Simulation summary

[r²SCAN+rVV10] Ti-terminated Ti2AlN(0001)/TiN(001) interface: work of interfacial separation per unit area = 3.13 J/m^2, interfacial work of adhesion (bounded above by 2γ of the metal) = 3.13 J/m^2, angle of contact = 41.0 °, metal–substrate distance = 2.08 Å
[r²SCAN+rVV10] F-43m InSb(110) on Ia-3 La2O3(110): interface separation energy = 0.466 J/m^2, shortest interfacial contact distance = 2.10 Å, interfacial dipole energy = 1.46 eV
[r²SCAN+rVV10] P212121 BaSiO3(001) on P-421m BaTe3(100): interface separation energy = 0.254 J/m^2, shortest interfacial contact distance = 2.67 Å, interfacial dipole energy = -0.739 eV
[r²SCAN+rVV10 with HSE06 band edges] film of B6O(10-11) [R-3m] on Ga2O3(10-11) [R-3c], fit 2: valence band offset (B6O relative to Ga2O3) = 0.726 eV, conduction band offset (B6O relative to Ga2O3) = -1.10 eV
[r²SCAN+rVV10 with HSE06 band edges] R-3m Ba2NF(10-14) on F-43m BN(100): valence band offset (Ba2NF relative to BN) = 0.895 eV, conduction band offset (Ba2NF relative to BN) = -3.06 eV
[r²SCAN+rVV10 with HSE06 band edges] film of Si(111) [Fd-3m] on Bi2Te2S(0001) [R-3m]: valence band offset (Si relative to Bi2Te2S) = 0.562 eV, conduction band offset (Si relative to Bi2Te2S) = 1.44 eV
[r²SCAN+rVV10] NaScO2(10-14) [R-3m] on top of Ge(100) [Fd-3m]: interface separation energy = 0.668 J/m^2, shortest interfacial contact distance = 1.91 Å, interfacial dipole energy = -1.72 eV
[r2SCAN] LaMnSi2 (Cmcm, #63): B_0 = 85 GPa
[r²SCAN+rVV10 with HSE06 band edges] film of Sb2Te3(0001) [R-3m] on BaSiO3(001) [P212121]: valence band offset (Sb2Te3 relative to BaSiO3) = 1.91 eV, conduction band offset (Sb2Te3 relative to BaSiO3) = -4.34 eV
[r²SCAN+rVV10 with HSE06 band edges] film of Yb(110) [Fm-3m] on HgCdTe2(100) [P-4m2] [zincblende (110)] (remark: this method failed a lab check: a barrier's change between two metals on one substrate): n-type SBH = -0.547 eV, p-type SBH = 0.980 eV
[r²SCAN+rVV10 with HSE06 band edges] film of Hf(10-11) [P63/mmc] on AlAs(110) [F-43m] (remark: this method failed a lab check: a barrier's change between two metals on one substrate): n-type SBH = 0.588 eV, p-type SBH = 1.39 eV
[r²SCAN+rVV10 with HSE06 band edges] I41/a HfGeO4(001) on R-3m ScAlCO(01-12): valence band offset (HfGeO4 relative to ScAlCO) = -4.41 eV, conduction band offset (HfGeO4 relative to ScAlCO) = 0.665 eV